Q: What does EAM (force field) give for NiCo₂Fe (P4/mmm, tetragonal) (under biaxial strain of +2.4% in the (001) plane)?
A: The E_strained − E_unstrained is 2.501 meV per atom and the direction-averaged in-plane stress σ_ip (positive for tension) is 1.104 GPa.

Q: What does PBE+U give for Tl2Mn3BiO8 (R-3m)?
A: The volume is 14 Å³/atom.